Simulation summary

orthorhombic SnZnSrSe4 (space group Ama2); the study of doping limits (r²SCAN+rVV10, against HSE06's band edges); n-type doping limit (E_CBM − EF) 0.70 eV; p-type pinning level E_pin − E_VBM 0.70 eV
stannite GaZn2CuSe4 (space group I-42m); the study of doping limits (r²SCAN, against HSE06's band edges); n-type doping limit (E_CBM − EF) 0.54 eV; p-type pinning level E_pin − E_VBM 0.26 eV; doping limit (lesser of n-type and p-type) 0.26 eV
tetragonal magnesium indium telluride (space group I-4); the study of doping limits (r²SCAN+rVV10, against HSE06's band edges); n-type doping limit (E_CBM − EF) 0.44 eV; p-type pinning level E_pin − E_VBM 0.80 eV; larger of the n-type and p-type doping limits 0.80 eV
monoclinic Zn3Te2Se (space group Cc); the study of doping limits (r²SCAN, against HSE06's band edges); n-type doping limit (E_CBM − EF) 0.17 eV; p-type pinning level E_pin − E_VBM -0.49 eV
hexagonal GaSr3N3 (space group P6_3/m); the study of doping limits (r²SCAN, against HSE06's band edges); n-type doping limit (E_CBM − EF) -1.397 eV; p-type pinning level E_pin − E_VBM 1.02 eV
rhombohedral ordered Mg0.8Zn0.2Se (space group R3m); the study of doping limits (r²SCAN+rVV10, against HSE06's band edges); n-type doping limit (E_CBM − EF) -0.16 eV
tetragonal Zn2SiTe4 (space group I-42m); the study of doping limits (r²SCAN+rVV10, against HSE06's band edges); n-type doping limit (E_CBM − EF) 0.66 eV; p-type pinning level E_pin − E_VBM 0.22 eV
tetragonal BeHg3Se4 (space group I-42m); the study of doping limits (r²SCAN, against HSE06's band edges); n-type doping limit (E_CBM − EF) -0.45 eV; p-type pinning level E_pin − E_VBM -0.05 eV; larger of the n-type and p-type doping limits -0.05 eV
orthorhombic Sn3TiO8 (space group Immm); the study of doping limits (r²SCAN, against HSE06's band edges); n-type doping limit (E_CBM − EF) -0.71 eV; p-type pinning level E_pin − E_VBM 0.91 eV
orthorhombic CdHg2SeS2 (space group Cmc2_1); the study of doping limits (r²SCAN+rVV10, against HSE06's band edges); n-type doping limit (E_CBM − EF) -0.66 eV; p-type pinning level E_pin − E_VBM 0.09 eV; doping limit (lesser of n-type and p-type) -0.66 eV
rhombohedral magnesium cyanamide (space group R-3m); the study of doping limits (r²SCAN, against HSE06's band edges); n-type doping limit (E_CBM − EF) 0.839 eV; p-type pinning level E_pin − E_VBM 1.18 eV
tetragonal In3AgSb2Te2 (space group P-4m2); the study of doping limits (r²SCAN, against HSE06's band edges); n-type doping limit (E_CBM − EF) -0.48 eV; p-type pinning level E_pin − E_VBM 0.20 eV; larger of the n-type and p-type doping limits 0.20 eV
monoclinic Bi4Ba7O (space group C2/m); the study of doping limits (r²SCAN+rVV10, against HSE06's band edges); n-type doping limit (E_CBM − EF) 0.91 eV; p-type pinning level E_pin − E_VBM 1.30 eV
cubic Al5La3O12 (space group Ia-3d); the study of doping limits (r²SCAN, against HSE06's band edges); n-type doping limit (E_CBM − EF) -0.39 eV; p-type pinning level E_pin − E_VBM 0.68 eV
orthorhombic ErAsTe (space group Pnma); the study of doping limits (r²SCAN, against HSE06's band edges); n-type doping limit (E_CBM − EF) -0.27 eV; p-type pinning level E_pin − E_VBM -0.46 eV; doping limit (lesser of n-type and p-type) -0.46 eV
zircon-type scandium phosphate; the study of doping limits (r²SCAN, against HSE06's band edges); n-type doping limit (E_CBM − EF) 1.04 eV; p-type pinning level E_pin − E_VBM 0.82 eV